Relaxed structures from a DFT study of these cases:
- bulk tetragonal (P4mm) PbTiO3; stress-free
- bulk fcc Al; stress-free
- a shorted capacitor of tetragonal (P4mm) PbTiO3 (001) between Al(001) electrodes; 16 cation planes thick, ending in TiO2 below and PbO above, fcc Al strained to fit the film, abrupt single-domain model

They can include metastable forms, forms that only their symmetry keeps from distorting, and reference structures, such as a clean host or a free molecule. Many lattices were held, and may come from another functional. Learned potentials proposed many of the starting structures, and made any amorphous part.

A periodic stack of film and electrode (10 Al, 24 O, 8 Pb and 8 Ti atoms), relaxed in r2SCAN+rVV10 with its third lattice vector free:
50
Lattice="3.8785 0 0 0 3.8785 0 0 1.9393 45.2796" pbc="T T T"
O 0 1.939 1.518
O 1.939 3.879 1.518
Ti 1.939 1.939 1.905
O 1.939 1.939 3.659
Pb 0 3.879 4.198
O 0 1.939 5.761
O 1.939 3.879 5.761
Ti 1.939 1.939 6.133
O 1.939 1.939 7.888
Pb 0 3.879 8.415
O 0 1.939 9.986
O 1.939 3.879 9.986
Ti 1.939 1.939 10.354
O 1.939 1.939 12.11
Pb 0 3.879 12.636
O 0 1.939 14.208
O 1.939 3.879 14.208
Ti 1.939 1.939 14.577
O 1.939 1.939 16.332
Pb 0 3.879 16.859
O 0 1.939 18.432
O 1.939 3.879 18.431
Ti 1.939 1.939 18.8
O 1.939 1.939 20.556
Pb 0 3.879 21.083
O 0 1.939 22.657
O 1.939 3.879 22.656
Ti 1.939 1.939 23.025
O 1.939 1.939 24.781
Pb 0 3.879 25.313
O 0 1.939 26.887
O 1.939 3.879 26.886
Ti 1.939 1.939 27.254
O 1.939 1.939 29.024
Pb 0 3.879 29.606
Al 1.939 1.939 32.262
Al 0 3.879 32.479
Al 0 1.939 34.463
Al 1.939 3.879 34.454
Al 1.939 1.939 36.5
Al 0 3.879 36.515
Al 0 1.939 38.642
Al 1.939 3.879 38.552
Al 1.939 1.939 40.643
Al 0 3.879 40.643
O 1.939 1.939 42.478
O 0 3.879 42.479
Ti 1.939 3.879 42.938
O 1.939 3.879 44.692
Pb 0 1.939 45.251

A periodic stack of film and electrode (10 Al, 24 O, 8 Pb and 8 Ti atoms), relaxed in r2SCAN+rVV10 with its third lattice vector free:
50
Lattice="3.8785 0 0 0 3.8785 0 0 1.9393 43.4918" pbc="T T T"
O 0 1.939 1.637
O 1.939 3.879 1.637
Ti 1.939 1.939 1.895
O 1.939 1.939 3.696
Pb 0 3.879 4.041
O 0 1.939 5.716
O 1.939 3.879 5.715
Ti 1.939 1.939 5.984
O 1.939 1.939 7.789
Pb 0 3.879 8.134
O 0 1.939 9.809
O 1.939 3.879 9.808
Ti 1.939 1.939 10.077
O 1.939 1.939 11.882
Pb 0 3.879 12.224
O 0 1.939 13.894
O 1.939 3.879 13.894
Ti 1.939 1.939 14.158
O 1.939 1.939 15.966
Pb 0 3.879 16.298
O 0 1.939 17.972
O 1.939 3.879 17.971
Ti 1.939 1.939 18.222
O 1.939 1.939 20.043
Pb 0 3.879 20.344
O 0 1.939 22.038
O 1.939 3.879 22.037
Ti 1.939 1.939 22.252
O 1.939 1.939 24.099
Pb 0 3.879 24.345
O 0 1.939 26.104
O 1.939 3.879 26.101
Ti 1.939 1.939 26.24
O 1.939 1.939 28.135
Pb 0 3.879 28.281
O 0 1.939 30.199
Ti 1.939 1.939 30.183
O 1.939 3.879 30.179
Al 0 1.939 32.171
Al 1.939 3.879 32.166
Al 0 3.879 34.227
Al 1.939 1.939 34.341
Al 0 1.939 36.338
Al 1.939 3.879 36.376
Al 0 3.879 38.447
Al 1.939 1.939 38.454
Al 0 1.939 40.338
Al 1.939 3.879 41.231
O 1.939 3.879 42.983
Pb 0 1.939 43.475
